Relaxed structures from a DFT study of SiH4 adsorbed on Si-terminated tetragonal MoSi2(112) precovered with 1.8 C6H6 per nm²

They can include metastable forms and reference structures, such as a clean host or a free molecule. Learned potentials proposed many of the starting structures, and made any amorphous part.

A slab (C18H22Mo32Si81), relaxed in rev-vdW-DF2 with the first 64 atoms held:
153
Lattice="12.8556 0 0 -0.0108 12.8556 0 0 0 25" pbc="T T F"
Si 0.033 0.033 6
Si 6.461 0.033 6
Si 3.244 3.247 6
Si 9.672 3.247 6
Si 0.028 6.461 6
Si 6.456 6.461 6
Si 3.239 9.675 6
Si 9.667 9.675 6
Si 4.03 0.817 6.673
Si 10.458 0.817 6.673
Si 0.814 4.031 6.673
Si 7.242 4.031 6.673
Si 4.025 7.245 6.673
Si 10.453 7.245 6.673
Si 0.808 10.459 6.673
Si 7.236 10.459 6.673
Mo 1.63 1.631 7.321
Mo 8.058 1.631 7.321
Mo 4.841 4.845 7.321
Mo 11.269 4.845 7.321
Mo 1.624 8.059 7.321
Mo 8.052 8.059 7.321
Mo 4.836 11.273 7.321
Mo 11.263 11.273 7.321
Si 5.657 2.445 7.968
Si 12.085 2.445 7.968
Si 2.44 5.659 7.968
Si 8.868 5.659 7.968
Si 5.652 8.873 7.968
Si 12.079 8.873 7.968
Si 2.435 12.087 7.968
Si 8.863 12.087 7.968
Si 0.015 0.015 8.641
Si 6.443 0.015 8.641
Si 3.226 3.229 8.641
Si 9.654 3.229 8.641
Si 0.01 6.443 8.641
Si 6.438 6.443 8.641
Si 3.221 9.657 8.641
Si 9.649 9.657 8.641
Mo 4.042 0.829 9.289
Mo 10.47 0.829 9.289
Mo 0.826 4.043 9.289
Mo 7.253 4.043 9.289
Mo 4.037 7.257 9.289
Mo 10.465 7.257 9.289
Mo 0.82 10.471 9.289
Mo 7.248 10.471 9.289
Si 1.642 1.643 9.937
Si 8.069 1.643 9.937
Si 4.853 4.857 9.937
Si 11.281 4.857 9.937
Si 1.636 8.071 9.937
Si 8.064 8.071 9.937
Si 4.847 11.285 9.937
Si 11.275 11.285 9.937
Si 5.639 2.427 10.609
Si 12.066 2.427 10.609
Si 2.422 5.641 10.609
Si 8.85 5.641 10.609
Si 5.633 8.855 10.609
Si 12.061 8.855 10.609
Si 2.417 12.069 10.609
Si 8.845 12.069 10.609
Mo 0.019 0.018 11.23
Mo 6.445 0.026 11.233
Mo 0.021 6.444 11.233
Mo 3.232 3.234 11.271
Mo 9.651 3.228 11.256
Mo 6.438 6.443 11.253
Mo 9.641 9.649 11.264
Mo 3.221 9.654 11.256
Si 7.225 4.036 11.848
Si 4.031 7.228 11.847
Si 4.019 0.818 11.872
Si 10.453 0.819 11.874
Si 0.815 4.019 11.871
Si 10.44 7.249 11.873
Si 7.241 10.446 11.872
Si 0.81 10.453 11.873
Si 8.082 1.624 12.7
Si 1.618 8.082 12.699
Si 11.271 11.278 12.744
Si 1.646 1.646 12.751
Si 4.839 4.842 12.77
Si 11.282 4.866 12.755
Si 8.055 8.06 12.795
Si 4.859 11.284 12.754
Mo 12.058 2.408 13.131
Mo 12.05 8.841 13.135
Mo 2.4 12.058 13.131
Mo 8.834 12.056 13.135
Mo 5.625 2.396 13.169
Mo 2.393 5.627 13.167
Mo 8.844 5.619 13.153
Mo 5.612 8.848 13.152
Si 0.092 0.087 13.81
Si 6.524 0.073 13.818
Si 0.073 6.518 13.817
Si 3.235 3.236 13.877
Si 9.746 3.211 13.875
Si 6.46 6.463 13.851
Si 3.206 9.745 13.874
Si 9.674 9.679 13.88
Si 7.339 3.853 14.287
Si 3.852 7.338 14.287
Si 4.123 0.555 14.49
Si 10.562 0.575 14.483
Si 0.575 4.107 14.488
Si 10.547 7.052 14.476
Si 7.063 10.538 14.474
Si 0.581 10.551 14.48
C 4.559 0.153 16.434
C 11.008 0.223 16.439
C 0.173 4.539 16.432
H 5.143 5.189 16.388
C 10.982 6.669 16.422
C 0.233 10.991 16.437
C 6.683 10.967 16.42
C 12.443 0.53 16.64
C 12.424 6.944 16.637
C 0.538 12.426 16.64
C 6.954 12.409 16.637
C 5.983 0.491 16.651
C 11.581 4.265 16.656
C 10.647 5.239 16.656
C 0.508 5.964 16.65
C 5.254 10.628 16.656
C 11.653 10.69 16.686
C 4.278 11.56 16.657
C 10.699 11.643 16.686
H 6.247 1.543 16.786
H 12.739 1.575 16.759
H 11.274 3.23 16.821
H 9.596 4.983 16.814
H 1.56 6.23 16.784
H 12.741 7.981 16.765
H 5.001 9.576 16.814
H 3.244 11.25 16.823
H 1.582 12.723 16.758
H 7.991 12.729 16.764
H 11.367 9.651 16.858
H 9.66 11.355 16.86
H 3.878 0.808 17.005
H 10.343 0.901 17.002
H 3.509 3.479 16.99
H 0.831 3.859 17
H 10.326 7.353 16.988
H 0.912 10.326 16.998
H 7.37 10.312 16.983
Si 4.5 4.463 17.52
H 5.535 3.734 18.31
H 3.794 5.433 18.408

A slab (C18H22Mo32Si81), relaxed in rev-vdW-DF2 with the first 64 atoms held:
153
Lattice="12.8556 0 0 -0.0108 12.8556 0 0 0 25" pbc="T T F"
Si 0.033 0.033 6
Si 6.461 0.033 6
Si 3.244 3.247 6
Si 9.672 3.247 6
Si 0.028 6.461 6
Si 6.456 6.461 6
Si 3.239 9.675 6
Si 9.667 9.675 6
Si 4.03 0.817 6.673
Si 10.458 0.817 6.673
Si 0.814 4.031 6.673
Si 7.242 4.031 6.673
Si 4.025 7.245 6.673
Si 10.453 7.245 6.673
Si 0.808 10.459 6.673
Si 7.236 10.459 6.673
Mo 1.63 1.631 7.321
Mo 8.058 1.631 7.321
Mo 4.841 4.845 7.321
Mo 11.269 4.845 7.321
Mo 1.624 8.059 7.321
Mo 8.052 8.059 7.321
Mo 4.836 11.273 7.321
Mo 11.263 11.273 7.321
Si 5.657 2.445 7.968
Si 12.085 2.445 7.968
Si 2.44 5.659 7.968
Si 8.868 5.659 7.968
Si 5.652 8.873 7.968
Si 12.079 8.873 7.968
Si 2.435 12.087 7.968
Si 8.863 12.087 7.968
Si 0.015 0.015 8.641
Si 6.443 0.015 8.641
Si 3.226 3.229 8.641
Si 9.654 3.229 8.641
Si 0.01 6.443 8.641
Si 6.438 6.443 8.641
Si 3.221 9.657 8.641
Si 9.649 9.657 8.641
Mo 4.042 0.829 9.289
Mo 10.47 0.829 9.289
Mo 0.826 4.043 9.289
Mo 7.253 4.043 9.289
Mo 4.037 7.257 9.289
Mo 10.465 7.257 9.289
Mo 0.82 10.471 9.289
Mo 7.248 10.471 9.289
Si 1.642 1.643 9.937
Si 8.069 1.643 9.937
Si 4.853 4.857 9.937
Si 11.281 4.857 9.937
Si 1.636 8.071 9.937
Si 8.064 8.071 9.937
Si 4.847 11.285 9.937
Si 11.275 11.285 9.937
Si 5.639 2.427 10.609
Si 12.066 2.427 10.609
Si 2.422 5.641 10.609
Si 8.85 5.641 10.609
Si 5.633 8.855 10.609
Si 12.061 8.855 10.609
Si 2.417 12.069 10.609
Si 8.845 12.069 10.609
Mo 0.017 0.026 11.233
Mo 6.446 0.019 11.23
Mo 6.448 6.445 11.233
Mo 3.224 3.228 11.256
Mo 9.659 3.234 11.275
Mo 0.009 6.442 11.254
Mo 3.213 9.649 11.263
Mo 9.648 9.654 11.256
Si 0.799 4.034 11.848
Si 10.456 7.231 11.848
Si 4.025 0.819 11.873
Si 10.447 0.818 11.872
Si 7.242 4.02 11.872
Si 4.012 7.25 11.872
Si 0.814 10.446 11.872
Si 7.238 10.453 11.873
Si 1.654 1.625 12.702
Si 8.045 8.083 12.702
Si 4.842 11.279 12.744
Si 8.074 1.648 12.755
Si 11.263 4.839 12.759
Si 4.853 4.867 12.754
Si 1.627 8.062 12.799
Si 11.286 11.285 12.754
Mo 5.628 2.409 13.131
Mo 2.417 5.62 13.15
Mo 5.62 8.842 13.135
Mo 12.04 8.85 13.15
Mo 2.404 12.056 13.135
Mo 8.827 12.058 13.131
Mo 12.054 2.397 13.168
Mo 8.82 5.628 13.168
Si 0.093 0.075 13.817
Si 6.517 0.089 13.81
Si 0.031 6.464 13.845
Si 6.497 6.521 13.817
Si 3.315 3.215 13.875
Si 9.664 3.239 13.886
Si 3.243 9.679 13.882
Si 9.634 9.746 13.875
Si 0.902 3.864 14.289
Si 10.286 7.333 14.288
Si 4.128 0.582 14.481
Si 10.543 0.566 14.486
Si 6.991 4.116 14.486
Si 4.11 7.064 14.477
Si 0.627 10.543 14.477
Si 7 10.556 14.481
C 4.565 0.227 16.438
C 10.976 0.172 16.43
C 6.595 4.549 16.43
C 4.552 6.681 16.423
C 0.244 10.985 16.423
C 6.645 10.994 16.438
C 5.999 0.533 16.643
C 12.4 0.511 16.647
C 6.934 5.974 16.647
C 5.994 6.955 16.634
C 0.516 12.428 16.634
C 6.95 12.429 16.643
C 5.149 4.277 16.657
C 4.215 5.252 16.657
H 1.239 7.678 16.662
C 11.67 10.648 16.657
C 5.209 10.693 16.682
C 4.255 11.646 16.682
C 10.694 11.58 16.656
H 6.295 1.577 16.765
H 12.663 1.564 16.776
H 4.839 3.243 16.82
H 3.164 4.995 16.814
H 7.987 6.237 16.776
H 6.313 7.992 16.76
H 11.414 9.597 16.813
H 9.66 11.27 16.82
H 1.553 12.748 16.76
H 7.994 12.725 16.765
H 4.922 9.653 16.853
H 3.215 11.358 16.853
H 10.295 0.829 16.997
H 3.898 0.904 16.999
H 7.253 3.868 16.997
H 3.899 7.368 16.99
H 0.931 10.333 16.99
H 7.323 10.328 16.999
H 0.688 5.393 17.318
H 11.81 7.104 17.299
Si 0.397 6.835 17.564
H 0.71 7.168 18.985

A slab (C18H22Mo32Si81), relaxed in rev-vdW-DF2 with the first 64 atoms held:
153
Lattice="12.8556 0 0 -0.0108 12.8556 0 0 0 25" pbc="T T F"
Si 0.033 0.033 6
Si 6.461 0.033 6
Si 3.244 3.247 6
Si 9.672 3.247 6
Si 0.028 6.461 6
Si 6.456 6.461 6
Si 3.239 9.675 6
Si 9.667 9.675 6
Si 4.03 0.817 6.673
Si 10.458 0.817 6.673
Si 0.814 4.031 6.673
Si 7.242 4.031 6.673
Si 4.025 7.245 6.673
Si 10.453 7.245 6.673
Si 0.808 10.459 6.673
Si 7.236 10.459 6.673
Mo 1.63 1.631 7.321
Mo 8.058 1.631 7.321
Mo 4.841 4.845 7.321
Mo 11.269 4.845 7.321
Mo 1.624 8.059 7.321
Mo 8.052 8.059 7.321
Mo 4.836 11.273 7.321
Mo 11.263 11.273 7.321
Si 5.657 2.445 7.968
Si 12.085 2.445 7.968
Si 2.44 5.659 7.968
Si 8.868 5.659 7.968
Si 5.652 8.873 7.968
Si 12.079 8.873 7.968
Si 2.435 12.087 7.968
Si 8.863 12.087 7.968
Si 0.015 0.015 8.641
Si 6.443 0.015 8.641
Si 3.226 3.229 8.641
Si 9.654 3.229 8.641
Si 0.01 6.443 8.641
Si 6.438 6.443 8.641
Si 3.221 9.657 8.641
Si 9.649 9.657 8.641
Mo 4.042 0.829 9.289
Mo 10.47 0.829 9.289
Mo 0.826 4.043 9.289
Mo 7.253 4.043 9.289
Mo 4.037 7.257 9.289
Mo 10.465 7.257 9.289
Mo 0.82 10.471 9.289
Mo 7.248 10.471 9.289
Si 1.642 1.643 9.937
Si 8.069 1.643 9.937
Si 4.853 4.857 9.937
Si 11.281 4.857 9.937
Si 1.636 8.071 9.937
Si 8.064 8.071 9.937
Si 4.847 11.285 9.937
Si 11.275 11.285 9.937
Si 5.639 2.427 10.609
Si 12.066 2.427 10.609
Si 2.422 5.641 10.609
Si 8.85 5.641 10.609
Si 5.633 8.855 10.609
Si 12.061 8.855 10.609
Si 2.417 12.069 10.609
Si 8.845 12.069 10.609
Mo 0.016 0.026 11.233
Mo 6.446 0.019 11.23
Mo 6.448 6.445 11.234
Mo 3.223 3.229 11.256
Mo 9.659 3.235 11.271
Mo 0.01 6.444 11.253
Mo 3.212 9.649 11.264
Mo 9.648 9.654 11.256
Si 0.797 4.037 11.847
Si 10.457 7.228 11.848
Si 4.024 0.819 11.873
Si 10.446 0.818 11.871
Si 7.242 4.02 11.873
Si 4.012 7.25 11.872
Si 0.813 10.446 11.873
Si 7.237 10.454 11.874
Si 1.653 1.625 12.699
Si 8.044 8.084 12.7
Si 4.841 11.281 12.745
Si 8.071 1.648 12.751
Si 11.265 4.844 12.77
Si 4.852 4.869 12.754
Si 1.625 8.062 12.795
Si 11.284 11.287 12.755
Mo 5.627 2.411 13.13
Mo 5.62 8.844 13.135
Mo 2.403 12.057 13.135
Mo 8.825 12.061 13.13
Mo 12.052 2.398 13.166
Mo 2.416 5.62 13.152
Mo 8.818 5.627 13.17
Mo 12.038 8.849 13.153
Si 0.089 0.08 13.817
Si 6.514 0.093 13.81
Si 6.495 6.525 13.819
Si 3.314 3.215 13.874
Si 9.661 3.238 13.877
Si 0.029 6.466 13.851
Si 3.242 9.683 13.88
Si 9.63 9.75 13.875
Si 0.905 3.86 14.287
Si 10.272 7.344 14.288
Si 4.12 0.593 14.479
Si 10.529 0.586 14.487
Si 6.974 4.127 14.492
Si 4.103 7.075 14.474
Si 0.61 10.557 14.477
Si 6.992 10.565 14.483
C 4.56 0.245 16.436
C 10.963 0.184 16.43
C 6.57 4.56 16.436
H 11.619 5.167 16.402
C 4.529 6.695 16.421
C 0.225 10.991 16.422
C 6.64 11.012 16.439
C 12.388 0.519 16.648
C 5.994 0.552 16.638
C 5.971 6.966 16.64
C 0.501 12.433 16.636
C 6.945 12.448 16.638
C 5.121 4.29 16.658
C 4.189 5.266 16.657
C 6.908 5.984 16.655
C 5.205 10.712 16.686
C 11.65 10.658 16.655
C 10.677 11.593 16.654
C 4.25 11.665 16.685
H 6.29 1.597 16.756
H 12.656 1.57 16.78
H 4.811 3.256 16.825
H 3.138 5.014 16.814
H 7.96 6.247 16.793
H 6.291 8.002 16.769
H 11.393 9.607 16.813
H 9.642 11.287 16.819
H 1.538 12.749 16.764
H 7.989 12.745 16.757
H 4.918 9.673 16.86
H 3.211 11.378 16.857
H 10.284 0.842 16.999
H 3.894 0.924 16.996
H 9.908 3.521 16.968
H 7.224 3.879 17.007
H 3.873 7.382 16.983
H 0.908 10.336 16.989
H 7.318 10.349 17.003
Si 10.887 4.505 17.519
H 10.151 5.527 18.319
H 11.853 3.787 18.402

A slab (C18H22Mo32Si81), relaxed in rev-vdW-DF2 with the first 64 atoms held:
153
Lattice="12.8556 0 0 -0.0108 12.8556 0 0 0 25" pbc="T T F"
Si 0.033 0.033 6
Si 6.461 0.033 6
Si 3.244 3.247 6
Si 9.672 3.247 6
Si 0.028 6.461 6
Si 6.456 6.461 6
Si 3.239 9.675 6
Si 9.667 9.675 6
Si 4.03 0.817 6.673
Si 10.458 0.817 6.673
Si 0.814 4.031 6.673
Si 7.242 4.031 6.673
Si 4.025 7.245 6.673
Si 10.453 7.245 6.673
Si 0.808 10.459 6.673
Si 7.236 10.459 6.673
Mo 1.63 1.631 7.321
Mo 8.058 1.631 7.321
Mo 4.841 4.845 7.321
Mo 11.269 4.845 7.321
Mo 1.624 8.059 7.321
Mo 8.052 8.059 7.321
Mo 4.836 11.273 7.321
Mo 11.263 11.273 7.321
Si 5.657 2.445 7.968
Si 12.085 2.445 7.968
Si 2.44 5.659 7.968
Si 8.868 5.659 7.968
Si 5.652 8.873 7.968
Si 12.079 8.873 7.968
Si 2.435 12.087 7.968
Si 8.863 12.087 7.968
Si 0.015 0.015 8.641
Si 6.443 0.015 8.641
Si 3.226 3.229 8.641
Si 9.654 3.229 8.641
Si 0.01 6.443 8.641
Si 6.438 6.443 8.641
Si 3.221 9.657 8.641
Si 9.649 9.657 8.641
Mo 4.042 0.829 9.289
Mo 10.47 0.829 9.289
Mo 0.826 4.043 9.289
Mo 7.253 4.043 9.289
Mo 4.037 7.257 9.289
Mo 10.465 7.257 9.289
Mo 0.82 10.471 9.289
Mo 7.248 10.471 9.289
Si 1.642 1.643 9.937
Si 8.069 1.643 9.937
Si 4.853 4.857 9.937
Si 11.281 4.857 9.937
Si 1.636 8.071 9.937
Si 8.064 8.071 9.937
Si 4.847 11.285 9.937
Si 11.275 11.285 9.937
Si 5.639 2.427 10.609
Si 12.066 2.427 10.609
Si 2.422 5.641 10.609
Si 8.85 5.641 10.609
Si 5.633 8.855 10.609
Si 12.061 8.855 10.609
Si 2.417 12.069 10.609
Si 8.845 12.069 10.609
Mo 0.017 0.026 11.233
Mo 6.446 0.018 11.23
Mo 6.448 6.445 11.233
Mo 3.223 3.229 11.256
Mo 9.659 3.234 11.271
Mo 0.01 6.444 11.253
Mo 3.213 9.649 11.264
Mo 9.648 9.654 11.256
Si 0.797 4.036 11.848
Si 10.458 7.228 11.848
Si 4.025 0.819 11.873
Si 10.447 0.818 11.872
Si 7.242 4.02 11.872
Si 4.012 7.25 11.872
Si 0.813 10.446 11.872
Si 7.238 10.454 11.873
Si 1.654 1.624 12.7
Si 8.045 8.083 12.7
Si 4.842 11.279 12.744
Si 8.073 1.647 12.751
Si 11.267 4.843 12.769
Si 4.853 4.867 12.755
Si 1.626 8.061 12.795
Si 11.285 11.285 12.755
Mo 5.629 2.409 13.131
Mo 5.621 8.842 13.135
Mo 2.405 12.056 13.135
Mo 8.827 12.059 13.131
Mo 12.053 2.397 13.168
Mo 2.416 5.619 13.152
Mo 8.82 5.627 13.168
Mo 12.04 8.849 13.153
Si 0.093 0.076 13.817
Si 6.517 0.09 13.81
Si 6.498 6.521 13.818
Si 3.317 3.212 13.874
Si 9.662 3.237 13.877
Si 0.031 6.465 13.851
Si 3.244 9.68 13.88
Si 9.632 9.747 13.875
Si 0.908 3.856 14.287
Si 10.277 7.34 14.287
Si 4.128 0.583 14.481
Si 10.542 0.569 14.489
Si 6.991 4.116 14.489
Si 4.112 7.062 14.475
Si 0.624 10.547 14.475
Si 7.001 10.557 14.481
C 4.571 0.233 16.438
C 10.976 0.167 16.433
C 6.589 4.549 16.433
H 11.627 5.167 16.407
C 4.544 6.681 16.421
C 0.243 10.979 16.421
C 6.651 10.999 16.438
C 6.006 0.539 16.64
C 5.986 6.955 16.637
C 0.516 12.421 16.637
C 6.956 12.434 16.64
C 12.401 0.504 16.651
C 5.141 4.277 16.656
C 4.207 5.251 16.656
C 6.925 5.974 16.65
C 11.669 10.642 16.656
C 5.215 10.699 16.686
C 10.694 11.575 16.657
C 4.261 11.652 16.686
H 6.302 1.584 16.758
H 12.666 1.556 16.785
H 4.833 3.242 16.822
H 3.156 4.996 16.814
H 7.977 6.239 16.785
H 6.304 7.992 16.764
H 11.415 9.59 16.815
H 9.66 11.265 16.822
H 1.552 12.74 16.764
H 8.001 12.732 16.758
H 4.929 9.66 16.859
H 3.222 11.365 16.859
H 10.296 0.823 17.003
H 3.906 0.911 17
H 9.922 3.511 16.962
H 7.245 3.869 17.003
H 3.889 7.366 16.985
H 0.929 10.324 16.986
H 7.33 10.335 17
Si 10.901 4.491 17.52
H 10.166 5.503 18.334
H 11.871 3.766 18.392
